[PBEsol] Al2AsSb (space group P3m1): calculated electronic band gap = 0.28 eV